Simulation summary

Calculations on Nb2VCu (Ama2) with HSE06 yield a total magnetic moment per atom of 0.3 Bohr magnetons per atom.

Calculations on Cs2MnCl4Br2 (I4/mmm) with RS-DDH yield a maximum local spin moment of 3.361 Bohr magnetons.

Calculations on BAl4AsSb4 (R3m) with HSE06 yield a volume per atom of 26 Å3/atom.

With PBEsol, we obtain for ordered Hf1.25Zr0.75O (Cm) a mean density of states in a window of roughly ±0.4 eV centred on E_F of 0.424 states/eV per atom, a Voigt–Reuss–Hill shear modulus of 110.5 GPa, an isotropic Young's modulus in the Voigt–Reuss–Hill (VRH) scheme of 274.4 GPa, an ω_max(Γ) of the simulation cell of 456.6 cm⁻¹, an excess enthalpy over a mechanical mixture of Pnnm Zr2O and Pnnm Hf2O of 1.866 meV per atom and a Poisson's ratio ν_H in the Hill approximation of 0.242.

With LDA, we obtain for ordered Cd0.6Zn0.4Se0.4Te0.6 (R3m) an E_f of -0.4 eV per atom.

With PBEsol, we obtain for Pb3SnS2Se2 (R-3m) an E_f of -0.5 eV per atom.

Calculations on ordered GeBiTe1.5Se1.5 (Cm) with rVV10 yield an E_f of -0.2 eV per atom.

With r²SCAN, we obtain for Al4GeO8 (C2/m) a direction-averaged optical dielectric constant of 3.027 and a directionally averaged long-wavelength refractive index of 1.740.

Calculations on Mg3RhCu2 (P4/mmm) with PET-OMAD-S (machine-learned potential) yield a C44 of 63.66 GPa, a Poisson's ratio ν_H in the Hill approximation of 0.289, a polycrystalline longitudinal sound velocity of 4.950 km s⁻¹, a transverse elastic wave velocity in the polycrystal of 2.698 km s⁻¹ and an elastic-constant Debye temperature T_D of 363.9 K.

Calculations on ordered In0.2Ga0.4Al0.4N (Imm2) with HSE06 yield a volume per atom of 12 Å3/atom.

Calculations on Mg3Be3Se4Te2 (P3m1) (on the lattice of Cd3Be3Se4Te2) with PBEsol yield a softest optical mode frequency at q = 0 (negative if unstable) of 27.56 cm⁻¹.

Calculations on Mg2Pb2SnS5 (R3m) (+1.2% uniaxial strain along [0001]) with r²SCAN yield a strain energy E_s of 0.845 meV per atom and a uniaxial stress (tension positive) of 1.001 GPa.

Calculations on Mo2IrRh (P4/mmm) with PBEsol yield an E_f of -0.3 eV per atom.

Calculations on Na2AgAuSe2 (P-6m2) with r²SCAN yield an E_f of -0.7 eV per atom.

Calculations on ordered AlAs0.4Sb0.6 (R3m) (on the lattice of Ga5As2Sb3) with HISS yield a computed bandgap of 1.5 eV.

Calculations on Cs5F4I (C2/m) with PBEsol yield a bulk elastic modulus of 13 GPa.